compound	space group	case	theory	result
tetragonal ordered MgS0.5Se0.5	P-4m2, #115	biaxial ε_∥ = +2.4%, (001) plane	GW (G0W0@PBEsol)	calculated direct gap E_g,dir 4.127 eV
SnTiC2	R-3m	-	GGA-PBE	N(E) within ~0.2 eV of E_F 0.207 states/eV per atom; Fermi-surface average of v_F 5.030 10⁵ m/s